Simulation summary

Conduction electrons in CoAsS [P2_13, #198] was studied in HSE06 + SOC, where its Seebeck coefficient at 300 K and a carrier concentration of 1e+18 cm⁻³ equals -675 μV K⁻¹, its Seebeck coefficient at 300 K and a carrier concentration of 1e+19 cm⁻³ equals -477 μV K⁻¹, its Seebeck coefficient at 300 K and a carrier concentration of 1e+20 cm⁻³ equals -280 μV K⁻¹ and its Seebeck coefficient at 300 K and a carrier concentration of 1e+21 cm⁻³ equals -106 μV K⁻¹.
Holes in Ca2(CO3)F2 [Pbcn] was studied in HSE06 + SOC (remark: The holes are so heavy that they may hop rather than move in bands, which the calculation assumes), where its Seebeck coefficient at 300 K and a carrier concentration of 1e+18 cm⁻³ equals 854 μV K⁻¹, its Seebeck coefficient at 300 K and a carrier concentration of 1e+19 cm⁻³ equals 655 μV K⁻¹, its Seebeck coefficient at 300 K and a carrier concentration of 1e+20 cm⁻³ equals 457 μV K⁻¹ and its Seebeck coefficient at 300 K and a carrier concentration of 1e+21 cm⁻³ equals 258 μV K⁻¹.
Holes in Zn2SnF6 [P-31m, #162] was studied in HSE06 + SOC, where its Seebeck coefficient at 300 K and a carrier concentration of 1e+18 cm⁻³ equals 564 μV K⁻¹, its Seebeck coefficient at 300 K and a carrier concentration of 1e+19 cm⁻³ equals 367 μV K⁻¹, its Seebeck coefficient at 300 K and a carrier concentration of 1e+20 cm⁻³ equals 181 μV K⁻¹ and its Seebeck coefficient at 300 K and a carrier concentration of 1e+21 cm⁻³ equals 58 μV K⁻¹.
Conduction electrons in Ag2Ga2SeS3 [C2, #5] was studied in r2SCAN + SOC, where its Seebeck coefficient at 300 K and a carrier concentration of 1e+18 cm⁻³ equals -264 μV K⁻¹, its Seebeck coefficient at 300 K and a carrier concentration of 1e+19 cm⁻³ equals -101 μV K⁻¹ and its Seebeck coefficient at 300 K and a carrier concentration of 1e+20 cm⁻³ equals -27 μV K⁻¹.
Holes in β-GaO(OH) was studied in HSE06 + SOC, where its Seebeck coefficient at 300 K and a carrier concentration of 1e+18 cm⁻³ equals 712 μV K⁻¹, its Seebeck coefficient at 300 K and a carrier concentration of 1e+19 cm⁻³ equals 513 μV K⁻¹, its Seebeck coefficient at 300 K and a carrier concentration of 1e+20 cm⁻³ equals 317 μV K⁻¹ and its Seebeck coefficient at 300 K and a carrier concentration of 1e+21 cm⁻³ equals 133 μV K⁻¹.
Within r2SCAN + SOC, conduction electrons in ordered AuSe0.5S0.5 [Cm, #8] (remark: The undoped crystal's own electrons and holes change the coefficient by 10 μV/K or more up to 10¹⁸ per cm³ at 300 K, up to 10¹⁹ at 600 K and up to 10²⁰ at 900 K, and the second set's often at heavier doping and lower temperature too. Those values hang on the gap, and on giving electrons and holes the same relaxation time. r2SCAN usually makes a gap too narrow. HSE06 gives these bands a gap of 0.55 eV) is found to have a Seebeck coefficient at 300 K and a carrier concentration of 1e+18 cm⁻³ of -406 μV K⁻¹, a Seebeck coefficient at 300 K and a carrier concentration of 1e+19 cm⁻³ of -247 μV K⁻¹, a Seebeck coefficient at 300 K and a carrier concentration of 1e+20 cm⁻³ of -97 μV K⁻¹ and a Seebeck coefficient at 300 K and a carrier concentration of 1e+21 cm⁻³ of -23 μV K⁻¹.
Within r2SCAN + SOC, conduction electrons in TiFe4Si3 [P4/mmm, #123] (remark: The undoped crystal's own electrons and holes change the coefficient by 10 μV/K or more up to 10²⁰ per cm³ at 300 K, up to 10²¹ at 600 K and up to 10²¹ at 900 K, and the second set's often at heavier doping and lower temperature too. Those values, of which some even have their sign reversed, hang on the gap, and on giving electrons and holes the same relaxation time. HSE06 gives these bands a gap of 1.10 eV) is found to have a Seebeck coefficient at 300 K and a carrier concentration of 1e+18 cm⁻³ of 193 μV K⁻¹, a Seebeck coefficient at 300 K and a carrier concentration of 1e+19 cm⁻³ of -89 μV K⁻¹, a Seebeck coefficient at 300 K and a carrier concentration of 1e+20 cm⁻³ of -385 μV K⁻¹ and a Seebeck coefficient at 300 K and a carrier concentration of 1e+21 cm⁻³ of -203 μV K⁻¹.
Conduction electrons in scheelite ScVO4 was studied in HSE06 + SOC, where its Seebeck coefficient at 300 K and a carrier concentration of 1e+18 cm⁻³ equals -750 μV K⁻¹, its Seebeck coefficient at 300 K and a carrier concentration of 1e+19 cm⁻³ equals -552 μV K⁻¹, its Seebeck coefficient at 300 K and a carrier concentration of 1e+20 cm⁻³ equals -357 μV K⁻¹ and its Seebeck coefficient at 300 K and a carrier concentration of 1e+21 cm⁻³ equals -180 μV K⁻¹.
Within HSE06 + SOC, holes in BaSi [Cmcm, #63] is found to have a Seebeck coefficient at 300 K and a carrier concentration of 1e+18 cm⁻³ of -3 μV K⁻¹, a Seebeck coefficient at 300 K and a carrier concentration of 1e+19 cm⁻³ of -2 μV K⁻¹, a Seebeck coefficient at 300 K and a carrier concentration of 1e+20 cm⁻³ of -1 μV K⁻¹ and a Seebeck coefficient at 300 K and a carrier concentration of 1e+21 cm⁻³ of 12 μV K⁻¹.
Within r2SCAN + SOC, electrons in Li3VO4·8H2O [P1] (remark: The electrons are so heavy that they may hop rather than move in bands, which the calculation assumes) is found to have a Seebeck coefficient at 300 K and a carrier concentration of 1e+18 cm⁻³ of -809 μV K⁻¹, a Seebeck coefficient at 300 K and a carrier concentration of 1e+19 cm⁻³ of -610 μV K⁻¹, a Seebeck coefficient at 300 K and a carrier concentration of 1e+20 cm⁻³ of -412 μV K⁻¹ and a Seebeck coefficient at 300 K and a carrier concentration of 1e+21 cm⁻³ of -210 μV K⁻¹.
Within HSE06 + SOC, holes in LiBa4CuO4(CO3)2 [I-42m, #121] is found to have a Seebeck coefficient at 300 K and a carrier concentration of 1e+18 cm⁻³ of 629 μV K⁻¹, a Seebeck coefficient at 300 K and a carrier concentration of 1e+19 cm⁻³ of 430 μV K⁻¹, a Seebeck coefficient at 300 K and a carrier concentration of 1e+20 cm⁻³ of 233 μV K⁻¹ and a Seebeck coefficient at 300 K and a carrier concentration of 1e+21 cm⁻³ of 44 μV K⁻¹.
Conduction electrons in Ca3ZnO4 [Cmmm, #65] was studied in r2SCAN + SOC, where its Seebeck coefficient at 300 K and a carrier concentration of 1e+18 cm⁻³ equals -365 μV K⁻¹, its Seebeck coefficient at 300 K and a carrier concentration of 1e+19 cm⁻³ equals -179 μV K⁻¹ and its Seebeck coefficient at 300 K and a carrier concentration of 1e+20 cm⁻³ equals -52 μV K⁻¹.